[harmonic transition-state theory on rev-vdW-DF2] the reaction ZnI2* → ZnI* + I* on Mo(110) (remark: this method missed its lab check on barriers; a bond is so stretched that an adsorbate may be little more than its pieces): log₁₀ of the forward rate constant kf (s⁻¹) at 200 °C = 11.8, log₁₀ of the forward rate constant kf (s⁻¹) at 300 °C = 11.9, log₁₀ of the forward rate constant kf (s⁻¹) at 400 °C = 11.9, log10 of the reverse reaction rate per site in s⁻¹ at unit coverages and 300 °C = 8.4
[DD-PBE0 on HSE06 geometries] tetragonal SrTiO3 (I4/mcm), Rh_Ti defect, charge 0, spin 1/2, about C1 symmetry (remark: some of the distortion may be the host's own): N↑ − N↓ summed over all O atoms = 0.37 electrons, N↑ − N↓ summed over all Rh atoms = 0.63 electrons, N↑ − N↓ summed over all Sr atoms = 0.00 electrons, N↑ − N↓ summed over all Ti atoms = -0.01 electrons
[DFT (LDA)] rock salt-type AlN:Sr,Ti (12.5% Sr, 12.5% Ti, relative to all cations), stress-free, one quasi-random Al36Sr6Ti6N48 cell (remark: the same calculation in r2SCAN+rVV10 missed its lab check): E − Ewz = 267.8 meV per formula unit
[DFT (r2SCAN)] amorphous In-Ga-Zn oxide (In:Ga:Zn = 2:1:2), O atom (bonded to 2 In and 1 Ga; to 1 In, 1 Ga and 1 Zn without the defect; 1.88 Å from the defect) at an O vacancy (charge +2; the missing O was bonded to 2 In and 1 Ga; nearest metals Ga at 2.0 Å, In at 2.2 Å, In at 2.5 Å, Ga at 3.3 Å and Zn at 3.6 Å) (remark: not checked against measurements; a learned potential made the glass; includes a lasting rearrangement of the glass; without the cell's charged background, about 0.2 eV higher per unit of positive charge; with the core hole its sign may differ): initial-state contribution to the O 1s binding energy shift from the average over O atoms in the defect-free film = 0.11 eV, change in the atom's initial-state O 1s binding energy on introducing the defect = 0.48 eV
[r2SCAN+rVV10] a 3-atom Al cluster on monolayer 1T-HfS2, unreacted with the surface (remark: this method missed its lab check; the heaped form may be barely stable, or a saddle; the flat form isn't level): E(heaped or upright) − E(flat-lying) = 0.33 eV
[r2SCAN ΔSCF on r2SCAN+rVV10 geometries] low-cristobalite SiO2 (101) facet terminated by single silanols at 4.9/nm², C atom (in a molecule with no bond to the surface; bonded to 2 H, C and P; one of 3 alike) of intact adsorbed PEt3, coverage 0.61 per nm² (remark: not checked against measurements): core-level C 1s binding-energy shift (relative to C bonded to 2 H, C and P in gaseous PEt3) = 0.18 eV, initial-state part of the C 1s shift (relative to C bonded to 2 H, C and P in gaseous PEt3) = 0.73 eV, final-state (screening) part of the C 1s shift (relative to C bonded to 2 H, C and P in gaseous PEt3) = -0.55 eV
[PBEsol on HSE06 geometries] wurtzite GaN, Ca_Ga–Sn_Ga, charge +1, spin 1/2, about C1 symmetry, nucleus: Sn with 4 N at 2.00 to 2.05 Å, part of the defect, 4.9 Å from the atom with the most spin: net spin within the atom's Voronoi cell = 0.000 electrons
[DFT (PBEsol)] a-InGaZnO4 with 6.9 surface OH sites per nm², band of the O-H stretch of hydrogen-bonded OH bonded to Si (one mode per cell) at the reacting site after the step O-SiH2(NEt2)* + H2O → O-SiH2(OH)* + HNEt2 (earlier: SiH2(NEt2)2 binds at O-H and loses NEt2 as HNEt2), 1.2 nm² cell (remark: such values missed their lab check in r2SCAN+rVV10; one small patch, and a learned potential made the glass; the product may have lower forms): harmonic vibrational wavenumber ν̃ = 2708 cm^-1